Computed values

* hexagonal TaSi₂ (P6₂22, hexagonal), Ir atom occupying a Ta lattice site, element-rich limits at μi = μi(pure element) or where a vacancy formation energy reaches zero, other compounds neglected: optB86b-vdW on r2SCAN geometries (remark: not checked against measurements) heat of solution of bulk iridium at the Ta-rich limit 1.29 eV, heat of solution of bulk iridium at the Si-rich limit -0.08 eV
* gaseous Cu(dmap)2, name: bis(1-dimethylamino-2-propoxo)copper: G0W0@ωB97X-D3(BJ)//ωB97X-D3(BJ) (remark: not checked against measurements) binding energy of occupied level 43, counted from the highest, with levels of like energy grouped 16.4 eV, binding energy of occupied level 44, counted from the highest, with levels of like energy grouped 16.6 eV, binding energy of occupied level 45, counted from the highest, with levels of like energy grouped 16.7 eV, binding energy of occupied level 46, counted from the highest, with levels of like energy grouped 18.4 eV, binding energy of occupied level 47, counted from the highest, with levels of like energy grouped 18.5 eV, binding energy of occupied level 48, counted from the highest, with levels of like energy grouped 20.1 eV
* nitrogen-vacancy–chlorine complex near the interface of Si₃N₄-capped polar Al₀.₂₅Ga₀.₇₅N, 1.2 Å into the a-Si₃N₄ layer from interface 1 with the (0001) metal face of Al₀.₂₅Ga₀.₇₅N: r2SCAN meta-GGA (remark: one site in one model; not checked against measurements) defect passivation energy with a reservoir of Cl₂ molecules and a mid-gap Fermi level in Al₀.₂₅Ga₀.₇₅N (negative for an exothermic reaction) -1.52 eV, passivation ΔE (exothermic negative) for reaction with HCl giving off 1/2 H₂, Fermi level at gap center of Al₀.₂₅Ga₀.₇₅N -0.55 eV
* aqueous cleavage of the Si-O bond of Si(OH)3-OC(O)CH3 (a cluster model of deposited SiO2) by water (helped by H3PO4), extra explicit waters: 3, etchant: 1 M, mechanism: associative: ωB97M-V/C-PCM//B3LYP-D4 (remark: this method missed its lab check) G_rel of the reactant complex (RC) at 25 °C, with the infinitely separated reactants set to zero 20.3 kJ/mol, G(first intermediate, adduct) − G(separated reactants) at 25 °C 49.7 kJ/mol, ΔG(IM2) relative to isolated reactants (adduct, T = 25 °C) 39.0 kJ/mol, ΔG(separated reactants → Si-O cleavage TS3) at 25 °C 51.4 kJ/mol, Gibbs free energy change from the separated reactants to the product complex at 25 °C -1.3 kJ/mol
* reaction of H₂O with Zn(OH)(SH)(H₂O)₂ in water to give H₂S and Zn(OH)₂(H₂O)₂, purely implicit solvation in pure water, undissociated molecules at 1 M: PBE0-D3(BJ)/SMD//B3LYP-D4 (remark: checked against only a few measurements) ΔG at 25 °C 55.0 kJ/mol
* clean anatase TiO₂(101) surface, Cl atom (bonded to Ti of the surface) of reacted SiHCl3 (split into Cl2HSi (on O and Ti) and Cl (on Ti)), areal coverage of 0.86 per square nanometer: HSE06 ΔSCF on r2SCAN+rVV10 geometries (remark: not checked against measurements; other products may be lower) Cl 2p3/2 binding energy minus that of Cl bonded to Si in gaseous SiHCl₃ -3.32 eV
* amorphous Ga-Zn oxide (Ga:Zn = 2:1), O atom (neighbours Ga at 1.86 Å (which has 4 O), Ga at 1.89 Å (4 O), Ga at 1.95 Å (3 O); 3.18 Å from the defect) at an O vacancy (charge 0; the missing O was bonded to 2 Ga and 1 Zn; nearest metals Zn at 1.6 Å, Ga at 1.7 Å, Ga at 2.4 Å, Ga at 3.1 Å and Ga at 3.2 Å), 1 eV broadening, energy scale calibrated to ZnO's measured peak: r2SCAN with a full core hole (remark: not checked against measurements; a learned potential made the glass) O K-edge absorption cross section at the 1st of 2 peaks 1.23 Mb, O K-edge absorption cross section at the 2nd of 2 peaks 0.35 Mb
* La₂O₃(0001) (hexagonal phase, clean surface), F atom (bonded to 2 La of the surface) of reacted F2 (split into 2 × F (on La)), areal coverage of 0.83 per square nanometer: r2SCAN+rVV10 (remark: other products may be lower) minimum F–La bond distance to the substrate 2.33 Å, longest F–La(surf) bond length 2.38 Å, height relative to the topmost heavy atom of the surface before adsorption 0.7 Å
* adsorbate-free Pt (111) facet, surface Pt atom (bonded to 9 Pt, and to N of the adsorbate; 0.2 Å above the adsorbate-free surface's top heavy atom) beside intact adsorbed pyridine, areal coverage of 0.94 per square nanometer: r2SCAN on r2SCAN+rVV10 geometries initial-state Bader charge of Pt (no core hole) 0.14 e, Bader charge of Pt with the core hole (hole charge included) 0.17 e
* zinc blende ZnS, P atom occupying a S lattice site, net magnetization 1 μB (q = 0), 0 μB (q = -1): DD-r2SCAN + one-dimensional multiphonon theory with HSE06 coupling (remark: from an extrapolated curve; other routes probably dominate; such values missed their lab check badly, and real capture can be far faster) direct NMP hole capture cross section, 300 K, charge state -1 1.6e-17 cm²
* Si_3≡Si• + OH near the HfSiO₄/Si(001) interface, top interface HfSiO₄/Si(001), no. 1, 0.7 Å on the Si side: r2SCAN meta-GGA (remark: one site in one model; shallow levels aren't counted; a lower structure may be missing; its depth differs with its charge) equilibrium charge state for any Fermi level position in the Si gap 0.00 e
* cubic C (Fd3̄m, cubic), substitutional Ti impurity, net magnetization 1 μB (q = +1), 0 μB (q = 0): r2SCAN meta-GGA (remark: one charge would lose its carrier to a band; this method missed its lab check) ε(+/0) − Ev -0.26 eV, Ec − ε(+/0) 4.61 eV
* gas-phase dissociation Pt(CO)3(CNMe)⁻ (in loosely held pieces) → Pt(CO)2(CNMe)⁻ + CO, CNMe: methyl isocyanide: ωB97M-V//ωB97X-D3(BJ) (remark: not checked against measurements) energy change on dissociation at 0 K 0.71 eV
* Se diffusion along the Σ5 (210)[001] symmetric tilt grain boundary in fcc Ag: RPBE (remark: the same calculation in r2SCAN missed its lab check) Em of the substitutional Se–Ag vacancy pair along [001] 0.53 eV
* α-quartz SiO₂ (P3₂21, trigonal), Tc atom occupying a Si lattice site, charge -1, spin 2, about C2 symmetry, nucleus: Tc with 4 O at 1.93 to 1.97 Å, part of the defect and with the most spin: HSE06 hybrid DFT (remark: not checked against measurements) CQ(⁹⁹Tc) -57.7 MHz, asymmetry parameter of the electric-field-gradient (EFG) tensor 0.40
* Si(100)-(2×1), with one Br on each dimer atom, one impact of a neutral 25 eV He atom, incident along the normal, aimed at a point 0.1 Å from the highest Si atom, on a line that passes 0.77 Å from Br 2.1 Å above the top and 0.10 Å from Si at the top, slab at 0 K, depths below the host's highest atom, negative above it: r2SCAN molecular dynamics (remark: the slab is thin for this impact; one trajectory, not a mean) depth of the projectile at t = 0.4 fs -5.07 Å, depth of the projectile at t = 2.2 fs -4.42 Å, depth of the projectile at t = 4.1 fs -3.77 Å, depth of the projectile at t = 6.2 fs -3.13 Å, depth of the projectile at t = 7.7 fs -2.77 Å, depth of the projectile at t = 8.8 fs -2.58 Å